| crystal | symmetry | theory | product of resistivity and electron mean free path along the c direction [10⁻¹⁶ Ω m²] |
|---|---|---|---|
| Ni-Cu-Sn compound Ni<sub>2</sub>CuSn | I4/mmm | r2SCAN | 6.634 |
| scandium copper silicide ScCu<sub>2</sub>Si<sub>2</sub> | I4/mmm | PBEsol | 17.82 |
| aluminum tantalum germanide AlTaGe | P4/nmm | r2SCAN | 28.77 |
| lutetium yttrium ruthenium silicide LuYRu<sub>2</sub>Si<sub>2</sub> | P4mm | r2SCAN | 17.84 |
| Au-In-Ag compound Au<sub>2</sub>In<sub>3</sub>Ag | R3m | r2SCAN | 14.54 |
| Pd-Ag compound Pd<sub>3</sub>Ag | I4/mmm | r2SCAN | 10.53 |
| La<sub>2</sub>Ru<sub>2</sub>GeSi | P4mm | r2SCAN | 12.75 |
| calcium nickel arsenide CaNi<sub>2</sub>As<sub>2</sub> | P-3m1 | PBEsol | 20.04 |
| Mg-Pd-Al compound Mg<sub>4</sub>PdAl | I422 | PBEsol | 14.64 |
| Ta-Cu-Ni compound TaCuNi | P6<sub>3</sub>/mmc | PBEsol | 5.858 |
| Mo-Rh-Pt compound Mo<sub>3</sub>Rh<sub>2</sub>Pt | P3m1 | PBEsol | 15.14 |
| Ca-Ag compound Ca<sub>3</sub>Ag<sub>2</sub> | P-3m1 | r2SCAN | 15.85 |